{"formula": "WH* + * → W* + H* on W(110), with * a surface site", "xc": "rev-vdW-DF2", "r(W···H) of the scissile bond in the transition structure [Å]": 2.26, "ν‡ (magnitude of the imaginary frequency, fixed slab) [cm-1]": 409, "net Bader charge of the adsorbate at the transition state [e]": -0.48, "change in forward activation energy on including zero-point energy [eV]": -0.06}